Calculated properties

r2SCAN predicts that a-Ge16Te52Se32 (at.%) (remark: a learned potential made the glass) has a total dielectric constant (electronic + ionic) of 22.2.
r²SCAN+rVV10 predicts that amorphous Al66Hf23Zr11 oxide (remark: a learned potential made the glass) has a gravimetric density of 5.124 g/cm3, a Young's modulus of 146 GPa, an average cation coordination number of 5.16, a bond length (mean) of 1.934 angstrom and an energy of formation from the elements of -3.39 eV atom⁻¹.